MACE-MPA-0 (machine-learned potential) run on delta-TiH2 (Fm-3m), (111) surface, 15.2 Å film finished: surface energy per unit area = 1.42 J m-2
DFT-PBEsol run on Cl₂CuLi₄N(100) (Immm, no. 71), 5.4 Å slab finished: surface energy per unit area = 0.97 J m-2
vdW-DF-C09 run on potassium tantalate (KTaO₃) (R3̄, no. 148), (112̄0)-oriented surface, 10.9 Å slab (remark: doubtful: it includes the strain energy of another functional's geometry) finished: surface energy per unit area = 0.76 J m-2
DFT-HSE06 run on titanium aluminide (TiAl) (R3̄m, no. 166), (0001)-oriented surface, 9.1 Å slab (remark: doubtful: it includes the strain energy of another functional's geometry) finished: surface energy per unit area = 0.66 J m-2
DFT-PBEsol run on AuGdSn(101̄0) (P6₃mc, no. 186), 12.1 Å slab finished: surface energy per unit area = 1.43 J m-2
DFT-HSE06 run on Ca₂N₂Sr(112̄0) (P3̄m1, no. 164), 11.8 Å slab finished: surface energy per unit area = 1.06 J m-2
MACE-MPA-0 (machine-learned potential) run on Nb3In (P4/mmm), (110) surface, 4.8 Å film finished: surface energy per unit area = 1.55 J m-2
DFT-PBEsol run on Cu₂Y₃(110) (Cmmm, no. 65), 4.2 Å slab finished: surface energy per unit area = 1.32 J m-2
EAM (force field) run on PtAu4Ag (Cmc21), (010) surface, 14.8 Å film finished: surface energy per unit area = 1.07 J m-2
PET-OMAD-S (machine-learned potential) run on Al₃Pd(100) (Pnma, no. 62), 16.8 Å slab finished: surface energy per unit area = 1.48 J m-2
WC run on AgPd₂Sr₂(100) (P4/mbm, no. 127), 18.5 Å slab (remark: doubtful: it includes the strain energy of another functional's geometry) finished: surface energy per unit area = 0.98 J m-2
EAM (force field) run on CoAg2Cu (R3m), (11-20) surface, 4.1 Å film finished: surface energy per unit area = 1.36 J m-2